First-principles data

Task: estimate the rev-vdW-DF2 result for CH3C(C)C(CH2)CH3 adsorbed on the Ru (10-15) facet.
Answer: net atoms-in-molecules (AIM) charge of the adsorbate -0.72 e, ΔWF on adsorption, 1.35 nm² per adsorbate -0.60 eV and maximum harmonic vibrational wavenumber of the adsorbate 3065 cm-1

Q: What does r2SCAN+rVV10 give for H adatom on a bare Pd(111) slab (adsorbate surface density 0.95 × 10¹⁸ m⁻²)?
A: The net QTAIM charge of the adsorbate is -0.11 e, the work function shift upon adsorption is 0.01 eV and the adsorbate magnetic moment, Hirshfeld spin analysis, magnitude is 0.00 μ_B.

Q: What does r2SCAN+rVV10 give for iPrOH adsorbed on amorphous HfO2 with 6.7 OH per nm² (adsorbed as the whole molecule, 0.84 per square nanometre) (remark: one small patch, and a learned potential made the glass)?
A: The net QTAIM charge of the adsorbate is 0.01 e and the vacuum-level change caused by the adsorbate is -0.17 eV.

Task: estimate the r2SCAN+rVV10 result for RuCpEt(CO)2 adsorbed on amorphous SiO2 with 4.1 Si-CH3 per nm² (coverage 0.69 per nm², intact) (remark: one small patch, and a learned potential made the glass).
Answer: net QTAIM charge of the adsorbate 0.01 e and vacuum-level change caused by the adsorbate 0.22 eV

Task: estimate the r2SCAN+rVV10 result for CH4 adsorbate on a bare α-Al2O3(0001) slab (adsorbed as the whole molecule, 0.73 per square nanometre).
Answer: net QTAIM charge of the adsorbate 0.01 e and vacuum-level change caused by the adsorbate -0.40 eV

Task: estimate the r2SCAN+rVV10 result for iPrOH adsorbed on Si0.5Ge0.5(100)-(2×1), with one H on each dimer atom (adsorbed as the whole molecule, 0.82 per square nanometre) (remark: one random arrangement of the alloy).
Answer: net QTAIM charge of the adsorbate -0.03 e and vacuum-level change caused by the adsorbate -0.34 eV

Q: What does rev-vdW-DF2 give for C2/PtSi(011), Si-terminated, axes b < a < c?
A: The net atoms-in-molecules (AIM) charge of the adsorbate is -1.40 e, the ΔWF on adsorption, 1.58 nm² per adsorbate is 0.07 eV and the maximum harmonic vibrational wavenumber of the adsorbate is 1820 cm-1.

Q: What does rev-vdW-DF2 give for Cp adsorbed on Rh(111) precovered with 7.9 CO per nm² (simulation cell of 1.01 nm² in the surface plane)?
A: The net atoms-in-molecules (AIM) charge of the adsorbate is 0.18 e, the adsorbate-induced work function change is -0.74 eV and the maximum harmonic vibrational wavenumber of the adsorbate is 3149 cm-1.

Q: What does rev-vdW-DF2 give for RhCl2* on Al/Rh-terminated RhAl(110)?
A: The net atoms-in-molecules (AIM) charge of the adsorbate is -1.47 e, the ΔWF on adsorption, 1.01 nm² per adsorbate is 0.32 eV and the maximum harmonic vibrational wavenumber of the adsorbate is 305 cm-1.

Q: What does rev-vdW-DF2 give for the CH3/Al3Sc(111) adsorption system (Al/Sc-terminated, 13.8 Al/nm² preadsorbed) (simulation cell of 1.16 nm² in the surface plane)?
A: The net atoms-in-molecules (AIM) charge of the adsorbate is -0.71 e, the adsorbate-induced work function change is 0.03 eV and the maximum harmonic vibrational wavenumber of the adsorbate is 3002 cm-1.

Q: What does r2SCAN+rVV10 give for HCl on a (2×1)-O overlayer at threefold hollows on W(110), θ_O = 1/2 ML (adsorbed as the whole molecule, 0.88 per square nanometre) (remark: at best metastable, as a reacted form is lower in r2SCAN+rVV10)?
A: The net QTAIM charge of the adsorbate is 0.02 e and the work function shift upon adsorption is -0.10 eV.

Task: estimate the rev-vdW-DF2 result for BO* on Al/Co-terminated CoAl(110).
Answer: net atoms-in-molecules (AIM) charge of the adsorbate -0.67 e, ΔWF on adsorption, 0.91 nm² per adsorbate 0.40 eV and maximum harmonic vibrational wavenumber of the adsorbate 1560 cm-1

Q: What does rev-vdW-DF2 give for ring-C5 adsorbed on Mo(110) (ring-C5: a ring of bare carbon atoms)?
A: The net atoms-in-molecules (AIM) charge of the adsorbate is -2.47 e, the ΔWF on adsorption, 1.12 nm² per adsorbate is 0.25 eV and the maximum harmonic vibrational wavenumber of the adsorbate is 941 cm-1.

Q: What does rev-vdW-DF2 give for CH3CH(CH3)NH* on Ni/Si-terminated NiSi(111)?
A: The net atoms-in-molecules (AIM) charge of the adsorbate is -0.64 e, the ΔWF on adsorption, 1.16 nm² per adsorbate is -0.66 eV and the maximum harmonic vibrational wavenumber of the adsorbate is 3337 cm-1.

Task: estimate the r2SCAN+rVV10 result for acetic acid adsorbed on a free monolayer of MoS2 (adsorbed as the whole molecule, 0.72 per square nanometre).
Answer: net QTAIM charge of the adsorbate -0.01 e and vacuum-level change caused by the adsorbate -0.11 eV

Task: estimate the rev-vdW-DF2 result for Al(C2H5)3 on Cp-covered NiAl(110) (mixed Al/Ni termination, initially 3.0 Cp ligands per nm²) (simulation cell of 1.64 nm² in the surface plane).
Answer: net atoms-in-molecules (AIM) charge of the adsorbate -0.02 e, adsorbate-induced work function change 0.52 eV and maximum harmonic vibrational wavenumber of the adsorbate 2983 cm-1

Q: What does r2SCAN+rVV10 give for clean p(2×2) Si(100) with tilted (buckled) surface dimers and adsorbed CH4 (adsorbed as the whole molecule, 0.85 per square nanometre)?
A: The net QTAIM charge of the adsorbate is -0.01 e and the vacuum-level change caused by the adsorbate is -0.10 eV.

Task: estimate the r2SCAN+rVV10 result for AlMe2Cl adsorbed on Cu(100), with half a layer of Cl in fourfold hollows (c(2×2)) (coverage 0.99 per nm², intact).
Answer: net QTAIM charge of the adsorbate 0.02 e and work function shift upon adsorption 0.37 eV

Task: estimate the r2SCAN+rVV10 result for NH2 adsorbed on bare cubic TaN(100), distorted (coverage 0.65 per nm², intact) (remark: the thin slab distorts; the surface is metastable, as it has a lower form).
Answer: net QTAIM charge of the adsorbate -0.58 e, work function shift upon adsorption -0.12 eV and adsorbate magnetic moment, Hirshfeld spin analysis, magnitude 0.00 μ_B

Q: What does rev-vdW-DF2 give for atomic Mo adsorbed on Mo/N-terminated β-Mo2N(001)?
A: The net atoms-in-molecules (AIM) charge of the adsorbate is -0.07 e, the ΔWF on adsorption, 1.08 nm² per adsorbate is -0.25 eV and the maximum harmonic vibrational wavenumber of the adsorbate is 172 cm-1.

Q: What does rev-vdW-DF2 give for CH2CH/TaSi2(10-12) (Si-terminated)?
A: The net atoms-in-molecules (AIM) charge of the adsorbate is -1.25 e, the ΔWF on adsorption, 1.53 nm² per adsorbate is -0.30 eV and the maximum harmonic vibrational wavenumber of the adsorbate is 3043 cm-1.

Task: estimate the r2SCAN+rVV10 result for EtSH adsorbed on TiN(111), with a full layer of O in the places of the next N (adsorbed as the whole molecule, 1.08 per square nanometre) (remark: an idealized termination).
Answer: net QTAIM charge of the adsorbate 0.18 e and work function shift upon adsorption -1.24 eV

Task: estimate the r2SCAN+rVV10 result for trimethyl(pyrrolidino)silane adsorbed on hydroxylated monoclinic ZrO2(-111), with 4.5 bridging OH per nm² (adsorbed as the whole molecule, 0.75 per square nanometre).
Answer: net QTAIM charge of the adsorbate 0.04 e and vacuum-level change caused by the adsorbate -0.55 eV

Task: estimate the r2SCAN+rVV10 result for Ta(NMe2)5 adsorbed on bare anatase TiO2(101) (adsorbed as the whole molecule, 0.52 per square nanometre).
Answer: net QTAIM charge of the adsorbate 0.25 e and vacuum-level change caused by the adsorbate -0.77 eV

Task: estimate the rev-vdW-DF2 result for c-CCHCHCHCHCH/Ir(111).
Answer: net atoms-in-molecules (AIM) charge of the adsorbate -0.21 e, ΔWF on adsorption, 1.03 nm² per adsorbate -1.15 eV and maximum harmonic vibrational wavenumber of the adsorbate 3057 cm-1

Q: What does rev-vdW-DF2 give for CH3C(CH)NCCH2/CoSi2(111) (Si-terminated)?
A: The net atoms-in-molecules (AIM) charge of the adsorbate is -2.07 e, the ΔWF on adsorption, 1.12 nm² per adsorbate is -0.90 eV and the maximum harmonic vibrational wavenumber of the adsorbate is 3041 cm-1.

Q: What does rev-vdW-DF2 give for Al(CH3)3Cl adsorbed on the Co (0001) facet (remark: a bond is so stretched that an adsorbate may be little more than its pieces; some starts fell apart, so it may be short-lived)?
A: The net atoms-in-molecules (AIM) charge of the adsorbate is -0.24 e, the ΔWF on adsorption, 0.85 nm² per adsorbate is -0.68 eV and the maximum harmonic vibrational wavenumber of the adsorbate is 3010 cm-1.

Q: What does rev-vdW-DF2 give for SiHF* on Co/Si-terminated CoSi(100)?
A: The net atoms-in-molecules (AIM) charge of the adsorbate is 0.12 e, the ΔWF on adsorption, 1.17 nm² per adsorbate is 0.13 eV and the maximum harmonic vibrational wavenumber of the adsorbate is 1652 cm-1.

Task: estimate the r2SCAN+rVV10 result for TaCl5 on the Ge(100)-(2×1):H surface, one H on every dimer atom (adsorbed as the whole molecule, 0.78 per square nanometre).
Answer: net QTAIM charge of the adsorbate -0.17 e and vacuum-level change caused by the adsorbate 0.42 eV

Task: estimate the rev-vdW-DF2 result for CH2CHCH adsorbed on Si-terminated hexagonal MoSi2(10-11).
Answer: net atoms-in-molecules (AIM) charge of the adsorbate -1.29 e, ΔWF on adsorption, 1.07 nm² per adsorbate -0.51 eV and maximum harmonic vibrational wavenumber of the adsorbate 3012 cm-1

Task: estimate the r2SCAN+rVV10 result for H2O adsorbed on a β-Si3N4(10-10) surface terminated with 4.5 NH2 nm⁻² and 4.5 NH nm⁻² (adsorbed as the whole molecule, 0.76 per square nanometre).
Answer: net QTAIM charge of the adsorbate -0.04 e and vacuum-level change caused by the adsorbate 0.15 eV

Task: estimate the rev-vdW-DF2 result for atomic H adsorbed on Si-terminated C54-TiSi2(111) precovered with 8.8 Br per nm² (1.36 nm² cell) (remark: the surface itself rearranges; the layer has a lower arrangement that the search missed; the search may have missed a lower arrangement of the layer; may include a further rebuilding of the surface; the layer is metastable).
Answer: net atoms-in-molecules (AIM) charge of the adsorbate -0.62 e, adsorbate-induced work function change 0.03 eV and maximum harmonic vibrational wavenumber of the adsorbate 1436 cm-1